Q: What does r²SCAN+rVV10 give for Sb_4 supported on the 0.5 ML (2×1) phase of O chemisorbed in the threefold hollows of W(110) (lowest-energy non-flat-lying structure)?
A: The min. d(Sb–Sb), intracluster is 2.83 Å, the d_min to surface W is 2.87 Å, the Bader charge transfer from the cluster to the support (positive when the cluster loses electrons) is 0.09 e, the Hirshfeld-partitioned net spin moment on the supported cluster is 0.0 μ_B and the cluster adhesion energy referenced to the unrelaxed gas-phase cluster in its supported shape (positive means bound) is 3.77 eV.